Simulation summary

compound & space group & system & method & remark & result \\
\hline
initially bare rutile SnO2(110), after adsorbing 0.8 HCl per nm² & - & 1.29 nm² cell & r²SCAN+rVV10 & sensitive to the slab's thickness & mean Bader charge before the modification (surface Sn bonded to 1 Cl of the added atoms) 2.53 e; mean Bader charge after the modification (surface Sn bonded to 1 Cl of the added atoms) 2.52 e; mean length of the intact back bonds to O before the modification (surface Sn bonded to 1 Cl of the added atoms) 2.035 Å; mean length of the intact back bonds to O after the modification (surface Sn bonded to 1 Cl of the added atoms) 2.086 Å \\
Mg/Ti co-doped rocksalt AlN with 12.5% Mg and 12.5% Ti on the cation sites & - & unstressed, disorder represented by a single Al36Mg6Ti6N48 quasirandom cell & HSE06 on r²SCAN+rVV10 geometries & not checked against measurements & highest filled level relative to the wurtzite phase's (aligned at the anions) 0.14 eV; lowest empty level relative to the wurtzite phase's (aligned at the anions) -0.22 eV \\
near-interfacial oxygen vacancy in the Si4O5N2/Si(001) system & - & 4.7 Å into the amorphous Si4O5N2 from interface 1, site bonded to 2 Si, EF at the VBM of Si, vs. O2 molecules & r²SCAN & one site in one model; the defect moves or rebonds away from this site; probably a metastable form; not checked against measurements & formation energy (charge +1) 6.80 eV \\
gas-phase reaction Ru(C6H6)(chd) + Si(O)(OSiH3)3 → Ru(cyclo[CH2CHCHCHCHCH])(C6H6) + Si(OH)(OSiH3)3 & - & second reactant: a molecular model of a non-bridging oxygen, which is an Si-O radical; surface modeled: silica; chd: 1,3-cyclohexadiene & PW6B95-D3(BJ)//ωB97X-D3(BJ) & not checked against measurements & reaction enthalpy at 298 K -153.7 kJ/mol \\
Ru(0001) + 5.3 Cl/nm² (adsorbed on the bare surface) & - & in-plane supercell area: 0.76 nm2 & rev-vdW-DF2//r²SCAN+rVV10 & r2SCAN+rVV10 missed its lab check on level shifts & work function 5.02 eV; change in work function from the unmodified surface -0.21 eV \\
amorphous SiCN:H dielectric whose H atomic fraction is 39% (represented by Si36N22C28H54) & - & one N2 molecule, most stable location in one simulation box, center-to-nearest-atom distance in undisturbed glass: 2.75 Å, shortest contact: N···H 2.67 Å & r²SCAN+rVV10 & not checked against measurements; the glass is a bond-switching model & solution energy (from the free gas, negative if bound) -0.25 eV; zero-point correction to the solution energy 0.02 eV \\
aqueous-phase H2O2 oxidation of the SiH(SiH3)(OH)-SiH3 cluster model of Si at its Si-Si bond & - & extra explicit H2O: 3, etchant: 1 mol/L, mechanism: one-step oxidation & PBE0-D3(BJ)/SMD//B3LYP-D4 & this method missed its lab check & Gibbs energy of the reactant complex relative to the separated reactants (25 °C) 19.7 kJ/mol; Gibbs energy of the transition state relative to the separated reactants (2 Si-O bonds form, Si-Si breaks, O-O breaks and 2 H transfers, 25 °C) 95.0 kJ/mol; Gibbs energy of the product complex relative to the separated reactants (25 °C) -489.6 kJ/mol \\
hexagonal gallium mononitride & - & chlorine-on-nitrogen substitution, charge state +2, free-carrier scattering neglected, defect concentration 1 × 10²⁰ cm⁻³, directionally averaged & r²SCAN + T-matrix and Boltzmann transport & this method missed its lab check on dopants that give free carriers; the defect's scattering is probably a little low & lattice thermal conductivity at 200 K 182 W/(m K); lattice thermal conductivity at 400 K 92.7 W/(m K); lattice thermal conductivity at 600 K 65.8 W/(m K) \\
F occupying the oxygen site in a-In2O3 & - & at an O site with original In–O bond lengths of 2.05, 2.11, 2.20 and 2.23 Å & HSE06 (relaxed in HSE06) & a learned potential made the glass; not checked against measurements; one site in one model; the ion has left its site, so it's more like an interstitial near a neutral vacancy & transition level below conduction band (+1/-1) -1.11 eV \\
amorphous Al2O3 between TiN(001) electrodes with 5.2 more O per nm² & - & Al atom (bonded to 4 O at 1.72 to 1.92 Å; 2.7 Å from the defect's centre; 5.3 Å into the amorphous Al2O3 from the electrode's outer plane) at an O vacancy (3.8 Å into the amorphous Al2O3 from the electrode's outer plane) in a stack & LAK ΔSCF on r²SCAN geometries & atoms' shifts narrowly missed their lab check; one small model of the interface; the stack has a lower, rebuilt form; the frozen core made Al's shifts 12% off in test molecules & core-level Al 2p binding-energy shift (relative to the same atom without the defect) 0.62 eV \\
β-trisilicon tetranitride & - & phosphorus-on-silicon substitution next to a hydrogen interstitial defect, charge +1, spin 1/2, about C1 symmetry, nucleus: N with 1 P at 1.66 Å and 2 Si at 1.79 Å, 2.47 Å from the atom with the most spin & PBEsol on HSE06 geometries & this charge is never the stable one & isotropic ¹⁴N hyperfine coupling a 3.29 MHz; axial ¹⁴N hyperfine coupling b (A∥ = a + 2b) 2.14 MHz; quadrupole coupling eQVzz/h of ¹⁴N -2.95 MHz; net spin on the atom (in its Voronoi cell) 0.036 electrons \\
polar orthorhombic (Pca21) HfO2 with Sn on 6.25% of the cation sites & - & (001) film at +2% biaxial strain, one quasi-random Hf30Sn2O64 cell, single domain, axis 1 the long one and 3 along the polarization as counted from fluorite & r²SCAN+rVV10 & not checked against measurements & piezoelectric constant e33 -2.35 C/m²; piezoelectric constant e31 -3.63 C/m²; piezoelectric constant e32 -2.05 C/m²; piezoelectric constant e15 -0.65 C/m²; piezoelectric constant e24 0.37 C/m² \\
gas-phase reaction Hf(N(CH3)2)3Cp + SiH3OH → Hf(N(CH3)2)3(OSiH3) + CpH & - & second reactant: a molecular model of a lone silanol, in its smallest model; surface modeled: silica & r²SCAN-D4//ωB97X-D3(BJ) & not checked against measurements & activation enthalpy at 298 K (from separated reactants, singlet path) 25.8 kJ/mol \\
single-layer GaS stacked on polar single-layer CuInP2S6 & - & (√3×√3)R30° on (1×1), polar layer strained to fit, with GaS on its Cu-free face and its dipole pointing away from that face & rev-vdW-DF2 with spin-orbit coupling & not checked against measurements & valence band offset (GaS's edge minus the polar layer's) 0.158 eV; valence band edge of GaS relative to the vacuum below the polar layer -5.941 eV; conduction band offset (GaS's edge minus the polar layer's) 1.169 eV; conduction band edge of GaS relative to the vacuum below the polar layer -3.530 eV \\
hexagonal Cu3Sn & No. 194 & structure optimized with r2SCAN & r²SCAN with spin–orbit coupling + Boltzmann transport with a constant mean free path & the same calculation in r2SCAN missed its lab check & apparent carrier density from the size of the mean Hall coefficient at 295 K 3.85 ×10²² cm⁻³; Hall mobility at 295 K per nm of mean free path 1.63 cm²/(V s) \\
gas-phase reaction ZnMe(NMe2) → ZnMe + NMe2 & - & - & CCSD(T)//PBE0-D3(BJ) & not checked against measurements & bond dissociation enthalpy at 298 K 308.8 kJ/mol \\
gas-phase dissociative electron attachment e⁻ + 4-NCC6H4NH2 → C7H5N2 (SMILES N#Cc1ccc([NH])cc1) + H⁻ & - & parent molecule: 4-aminobenzonitrile & ωB97M-V//ωB97X-D3(BJ) & not checked against measurements & thermochemical threshold energy at 0 K 3.23 eV \\
gaseous SnF2Br2 & - & name: dibromodifluorotin & CCSD(T)//ωB97X-D3(BJ) & not checked against measurements & vertical ionization energy 11.69 eV; adiabatic ionization energy 11.21 eV; vertical electron affinity 1.39 eV; adiabatic electron affinity 2.55 eV; anion vertical detachment energy 3.67 eV \\
diamond cubic elemental silicon & No. 227 & substitutional antimony next to a hydrogen interstitial defect, net magnetization 0 μB (q = +2), 1 μB (q = +1) & HISS & one charge is never the lowest (negative U); the pair isn't bound at some charges & mass-weighted displacement ΔQ between the charge states (+2/+1) 0.94 amu^½ Å; largest displacement of an atom between the charge states (+2/+1) 0.16 Å \\
second intermediate in the aqueous cleavage of the Ga-O bond of [Ga(OH)3-OSi(OH)3]⁻ (a cluster model of a silicate of Ga) by HF & - & 3 further explicit waters, etchant at 1 mol/L, a path on which the metal first binds the new group; at this point: with the bond whole and a new group other than water on the metal & B3LYP-D4/C-PCM & - & Ga-O distance (bond to the leaving group) 2.280 Å; Ga-F distance (new bond) 1.895 Å; angle between the new bond and the bond to the leaving group 180 degrees \\
wurtzite-type ZnO & - & +1% biaxially strained (0001) film, concerted polarization flip through the flat-layered hexagonal structure & HSE06 on r²SCAN+rVV10 geometries & - & calculated band gap (at the transition state) 2.86 eV \\
Si-terminated bare CoSi2(111) surface (outermost trilayer Si-Co-Si) & - & I atom (bonded to Co and Si of the surface; one of 2 alike) of reacted SiH2I2 (split into SiH2 (on Co and Si) and 2 × I (on Co and Si)), adsorbed at a surface density of 0.91 × 10¹⁴ per cm² & PBEsol ΔSCF on r²SCAN+rVV10 geometries & its lab check passed, but had no case like this; other products may be lower & core-level I 3d5/2 binding energy (from the Fermi level, calibrated to one measured line) 619.49 eV \\
H-terminated AlN(0001) & - & reaction GaCH3(g) + H* → GaH(CH3)* (insertion in a surface bond) at a surface Al atom, three out of four top-layer atoms carry H, 1.00 nm² simulation cell & RPBE//r²SCAN+rVV10 & not checked against measurements; other bonds change too; the saddle may be that of another motion & reverse barrier 1.13 eV \\
interstitial O in a non-crystalline In-Ga-Zn mixed oxide (In:Ga:Zn = 1:4:1 by moles of metal) & - & O_a–O_b peroxo species when q = 0, r(O_a–Ga) = 1.92, 1.95 Å, r(O_b–Ga) = 2.03 Å, r(O_b–Zn) = 2.06 Å & DD-PBE0 & a learned potential made the glass; not checked against measurements, and a related check on crystals missed; a single hole may be bound too weakly; one site in one model & transition level below conduction band (0/-1) 1.15 eV; transition level below conduction band (-1/-2) 1.75 eV; transition level above valence band (0/-1) 3.02 eV; transition level above valence band (-1/-2) 2.41 eV \\